{"compound": "MgAl3", "space_group": "Pm-3m", "system": "(110) surface", "method": "r2SCAN", "surface energy [J/m2]": 0.97}
{"compound": "Li4Cu2SbAsS8", "space_group": "No. 8", "method": "DD-r²SCANH with spin-orbit coupling", "excess of the least direct gap over the band gap by DD-r2SCANH [eV]": 0.06}
{"compound": "Zn2PCl", "space_group": "No. 122", "method": "NEVPT2", "energy of Co²⁺'s ⁴T1(F) band [eV]": 0.69, "energy of Co²⁺'s ⁴T1(P) band [eV]": 2.27}
{"compound": "Tl2Ca11Co3(SeO3)16", "space_group": "No. 5", "method": "r²SCAN+U", "remark": "the magnetic order is undecided", "largest atomic moment [μB]": 2.50, "magnetisation [T]": 0.08, "lead of parallel spins over the best other order [meV per magnetic atom]": 0.0}
{"compound": "Ge7Se12Cl4 (001)", "space_group": "No. 81", "method": "r²SCAN+rVV10", "semilocal ionisation energy [eV]": 6.68, "semilocal electron affinity [eV]": 4.71}
{"compound": "In8ZrRu(BO3)10 (210)", "space_group": "No. 2", "system": "on: cation", "method": "r2SCAN", "adsorption energy of CO on a metal or metalloid ion [eV]": -3.09, "adsorption energy of H2O on a metal or metalloid ion [eV]": -1.63, "adsorption energy of CO on a metal or metalloid ion less that of H2O [eV]": -1.46}
{"compound": "NiPd3Hg4", "space_group": "No. 123", "method": "r2SCAN", "net magnetic moment [μB/atom]": 0.00}
{"compound": "CaY2Te4", "space_group": "R-3m", "system": "neutral Y vacancy, Y-rich", "method": "r²SCAN+rVV10", "formation energy [eV]": 6.49}
{"compound": "Ca2GdTaO6 double perovskite (001)", "method": "band alignment (HSE06, as a correction to r²SCAN)", "remark": "from the mean of two faces 1.0 eV apart; about 0.8 eV more on a face of like energy", "barrier for holes from GaAs by HSE06 [eV]": 0.85, "limiting barrier from GaAs by HSE06 at the most stable face [eV]": 0.85}
{"compound": "CaHf2(CN2)2N2", "space_group": "No. 166", "method": "r2SCAN", "volume [Å³/atom]": 12.9}
{"compound": "MoB2O6", "space_group": "No. 10", "method": "r2SCAN", "calculated band gap [eV]": 2.64}
{"compound": "Bi16O7SF32 (001)", "space_group": "No. 1", "method": "r²SCAN+rVV10", "surface energy [J/m2]": 0.45}